Calculations on Y3HfSb5 (yttrium hafnium antimonide) (#193) with r2SCAN+rVV10 yield a plasma frequency of 3.20 eV, a Fermi velocity vF (rms) of 4.91 ×10⁵ m/s, a ρλ of 30.3 ×10⁻¹⁶ Ω m², a ħω_p,min of 1.84 eV, a Drude plasma energy (maximum over directions) of 4.89 eV and a resistivity × MFP along the best axis of 16.8 ×10⁻¹⁶ Ω m².

With r2SCAN meta-GGA, we obtain for lithium scandate (#141) a mh* (ab plane) of 1.3 mₑ and a m*h,∥c of 3.6 mₑ.

Calculations on BaNd2CoS5 (barium neodymium cobalt sulfide) (#140) with r2SCAN meta-GGA yield a mean energy of the filled sulfur 3p states measured from the valence band edge of -2.48 eV.

With r2SCAN+rVV10, we obtain for C8H5NOS2 (Pna21) an energy separation between the two highest valence bands of 0.00 eV.

With r2SCAN+rVV10, we obtain for Pd3AuTe8 (palladium gold telluride) (#12) a width of the hyperbolic frequency range of 0.00 eV and an average imaginary part of the interband relative permittivity (800–2500 nm) of 59.

Calculations on Cs2BaPu3O12 (cesium barium plutonium oxide) (#2) with r2SCAN meta-GGA yield a me* of 7.00 mₑ.

Calculations on the Mg-Hf-Sn compound MgHfSn2 (#166) with r2SCAN meta-GGA yield a Hf quadrupolar coupling constant CQ (absolute value) of 779 MHz, a highest pure quadrupole resonance frequency of hafnium of 167 MHz, an electric field gradient Vzz at Sn of -22.7 ×10²¹ V/m² and a ηQ(Sn) of 0.00.

Calculations on cadmium hypophosphite (#15) with r2SCAN+rVV10 yield a bulk-to-shear modulus ratio of 2.77, a vl of 3.44 km s⁻¹, a transverse speed of sound of 1.70 km s⁻¹, a mean sound velocity vm of 1.91 km s⁻¹, a ΘD of 250 K and a minimal lattice thermal conductivity (k_min) of 0.74 W m⁻¹ K⁻¹.

Calculations on iridium-193 Mössbauer spectra of iridium ditelluride (#12) with r2SCAN meta-GGA yield a mean isomer shift δ with respect to metallic iridium of -0.68 mm/s.

With r2SCAN meta-GGA, we obtain for the Sr-Ni-Ga compound Sr2Ni2Ga3 (#12) a closest Ni–Ga contact distance of 2.42 Å and a closest Sr–Ni contact distance of 3.00 Å.

With r2SCAN meta-GGA, we obtain for TiGaAl (I41/amd) an unscreened Drude plasma frequency ħω_p of 3.48 eV, a minimum Drude plasma frequency over polarization directions of 2.78 eV, a lowest volume plasmon energy Ep of 16.18 eV, an αs (opaque sample) of 43 %, a T_vis of a 10 nm film of 24 % and a width of the hyperbolic frequency range of 0.00 eV.

Calculations on CsTl2SF (#11) with r2SCAN+rVV10 yield a S quadrupolar coupling constant CQ (absolute value) of 4.93 MHz, a highest pure quadrupole resonance frequency of sulfur of 2.61 MHz, an electric field gradient Vzz at F of 4.29 ×10²¹ V/m² and a ηQ(F) of 0.08.

With r2SCAN meta-GGA, we obtain for GdYV2O8 (gadolinium yttrium vanadium oxide) (#119) a mh* (ab plane) of 3.9 mₑ and a m*h,∥c of 7.5 mₑ.

With r2SCAN meta-GGA, we obtain for LaPdAgZn (R3m) a σ_abs/V for a small spherical nanoparticle in water at λ = 400–700 nm of 26 μm²/μm³ and a σ_abs/V for a small spherical nanoparticle in water at λ = 700–1350 nm of 5.2 μm²/μm³.

With r2SCAN meta-GGA, we obtain for Sr2PtAl (Amm2) a N(EF) of 0.61 per eV per atom.

With r2SCAN meta-GGA, we obtain for the Y-Au-Sn compound Y2Au2Sn (#127) an unscreened Drude plasma frequency ħω_p of 4.34 eV, a minimum Drude plasma frequency over polarization directions of 3.05 eV, a lowest volume plasmon energy Ep of 13.31 eV, a localized surface plasmon resonance quality factor −ε1/ε2 at 633 nm of 0.05, an αs (opaque sample) of 37 % and a T_vis of a 10 nm film of 23 %.

With r2SCAN+rVV10, we obtain for Sr6IrN (C2/m) a closest Sr–N contact distance of 2.65 Å and a closest Sr–Ir contact distance of 2.89 Å.

With r2SCAN meta-GGA, we obtain for the Mn-Pd-Al compound MnPd3Al2 (#123) a lightness in the CIE L*a*b* color space of 78, a colour parameter a* of -3, a b* value of 7 and a CIELAB chroma of 7.

Calculations on Co3RuSb12 (cobalt ruthenium antimonide) (#148) with r2SCAN meta-GGA yield a bulk modulus B of 93 GPa.

With r2SCAN meta-GGA, we obtain for ScPt6Sn (P4/mmm) an average Bader volume per Sc atom of 9.1 Å^3, an average Bader volume per Pt atom of 17.6 Å^3 and an average Bader volume per Sn atom of 13.6 Å^3.

With r2SCAN+rVV10, we obtain for Y10C3Bi4 (I4/mmm) a 4d orbital population per Y atom (occupied states) of 2.1, a 2p orbital population per C atom (occupied states) of 3.3, a centroid of the occupied C 2p PDOS (EF = 0) of -2.76 eV, a 6s orbital population per Bi atom (occupied states) of 1.6, a centroid of the occupied Bi 6s PDOS (EF = 0) of -11.79 eV and a 6p orbital population per Bi atom (occupied states) of 3.8.

With r2SCAN meta-GGA, we obtain for Dy5Au2Sb (dysprosium gold antimonide) (#140) a 5d-projected local density of states at the Fermi level per eV per dysprosium atom of 0.88, a 5d-projected local density of states at the Fermi level per eV per gold atom of 0.076, a 5s-projected local density of states at the Fermi level per eV per antimony atom of 0.017 and a 5p-projected local density of states at the Fermi level per eV per antimony atom of 0.16.

Calculations on the Y-Au-Zn compound YAu2Zn3 (#191) with r2SCAN meta-GGA yield an average QTAIM charge of Y of 1.77 e, an average QTAIM charge of Au of -1.02 e and an average QTAIM charge of Zn of 0.09 e.

Calculations on Rb4CrBr6 (P4/mnc) with r2SCAN+U+rVV10 yield an average QTAIM charge of Rb of 0.84 e, an average QTAIM charge of Cr of 1.28 e and an average QTAIM charge of Br of -0.77 e.

Calculations on ZnTa4Te4Se4 (#216) with r2SCAN+rVV10 yield an average Bader volume per Zn atom of 16.1 Å^3, an average Bader volume per Ta atom of 15.0 Å^3, an average Bader volume per Te atom of 32.6 Å^3 and an average Bader volume per Se atom of 28.8 Å^3.

Calculations on C12H14Cl4N2O2U (P-1) with r2SCAN+rVV10 yield a 5f orbital population per U atom (occupied states) of 2.7, a mean energy of the filled uranium 5f states measured from the valence band edge of -1.53 eV, a 2p orbital population per C atom (occupied states) of 2.9, a mean energy of the filled carbon 2p states measured from the valence band edge of -4.54 eV, a 2p orbital population per O atom (occupied states) of 4.4 and a mean energy of the filled oxygen 2p states measured from the valence band edge of -2.43 eV.

Calculations on BaYMg2Au4 (R-3m) with r2SCAN meta-GGA yield an average QTAIM charge of Ba of 1.27 e, an average QTAIM charge of Y of 1.78 e, an average QTAIM charge of Mg of 1.53 e and an average QTAIM charge of Au of -1.52 e.

Calculations on Rb4Re6S13 (C2/c) with r2SCAN+rVV10 shifted to the HSE06 gap yield a refractive index nb at 589 nm of 2.85, a refractive index n for 589 nm light polarised nearly normal to the b–c plane of 2.88 and a refractive index at 5° from [001] at a wavelength of 589 nm of 3.02.

Calculations on HgAuO2 (P-1) with r2SCAN shifted to the HSE06 gap yield a real part of the refractive index at 589 nm with the electric field 37° off the a axis of 2.72, a refractive index for 589 nm light polarised at an angle of 38° to the b-axis of 3.20 and a RI at 589 nm (close to the ab-plane normal) of 3.43.

Calculations on Ag2GaAlO4 (P-3m1) with r2SCAN meta-GGA yield an energy separation between the two highest valence bands of 0.00 eV.

With r2SCAN meta-GGA, we obtain for the Hf-Zr-Ir compound HfZrIr (#62) a real part of the dielectric function at 633 nm of 5.6 and an ε″(633 nm) of 20.

Calculations on HfZr2S6 (hafnium zirconium sulfide) (#12) with r2SCAN+rVV10 yield a hole DOS effective mass of 2.9 mₑ, an effective density of states in the valence band at 300 K of 1.3e+20 cm⁻³ and an energy separation between the two highest valence bands of 0.12 eV.